Sr₄MoWO₈ (space group Cmmm) by PBEsol (remark: doubtful: the cell and its end members may not have kept one structure) -> enthalpy of mixing ΔH_mix from the I4/mmm end members Sr₂MoO₄ and Sr₂WO₄ -7.261 meV atom⁻¹